Calculated properties

compound & symmetry & system & theory & remark & principal value of A(²⁵Mg) with the lowest magnitude [MHz] & magnesium-25 hyperfine interaction along the principal axis of second-strongest coupling [MHz] & ²⁵Mg principal hyperfine coupling constant of largest magnitude [MHz] \\
\hline
wurtzite GaN & P63mc & Ca on Ga's site next to Mg on Ga's site, charge 0, spin 1, about C1 symmetry, nucleus: Mg with 4 N at 2.00 to 2.09 Å, part of the defect, 2.09 Å from the atom with the most spin & HSE06 & the isotropic part lacks core polarization & 1.44 & 2.13 & 2.20 \\
MgO & - & defect pair of a Li atom occupying a Mg lattice site and a N atom occupying an O lattice site, charge +1, spin 1/2, about C1 symmetry, nucleus: Mg with 5 O at 2.04 to 2.12 Å and 1 N at 2.32 Å, 2.32 Å from the atom with the most spin, mean of 2 alike & HSE06 & this charge is never the stable one; the isotropic part lacks core polarization & -1.16 & -1.22 & -4.53 \\
HfO2 & Pca21 & defect pair of a Mg atom occupying a Hf lattice site and a Si atom occupying a Hf lattice site, charge -1, spin 1/2, about C1 symmetry, nucleus: Mg with 6 O at 2.03 to 2.40 Å, part of the defect, 2.84 Å from the atom with the most spin & HSE06 & this charge is never the stable one; the electron may be partly the host's own; the isotropic part lacks core polarization & 0.22 & 0.69 & 0.71 \\